Formula & Case & Functional & Remark & Result \\
\hline
S at the coincidence interface of Ir(111) with Ti-terminated TiN(111) & substituting for Ir 1.2 Å from the interface plane, one solute atom per 1.02 nm², matched at 16:13 surface cells, rotated by 13.9°, TiN strained by 0.8% and 0.8% & r²SCAN & not checked against measurements; an idealized interface, with no sites tried inside the TiN & energy of the segregated solute minus that of the solute on a substitutional site in bulk Ir -0.98 eV \\
thorium impurity at the CSL Σ3 (111)[1-10] symmetric tilt boundary in face-centred cubic iridium & area per solute atom of 0.77 nm² & GGA-PBEsol & the same calculation in r2SCAN missed its lab check & ΔE_seg for the most stable segregation site, bulk Ir substitutional reference (negative = attractive) -0.21 eV \\